Calculated properties

Q: What does r2SCAN give for an O atom (neighbours Ga at 1.98 Å (which has 4 O), In at 2.10 Å (5 O), Zn at 2.14 Å (4 O), In at 2.18 Å (5 O); 2.45 Å from the defect) at interstitial H (charge -1; as H on metal; nearest metals Zn at 1.7 Å, Ga at 1.8 Å, Zn at 2.7 Å, Ga at 2.9 Å and Zn at 3.0 Å) in glassy InGaZnO$_4$ (remark: such values missed their lab check; a learned potential made the glass; usually not the lowest form at this charge)?
A: The quadrupole coupling C_Q of ¹⁷O is 3.05 MHz and the field-gradient asymmetry η is 0.41.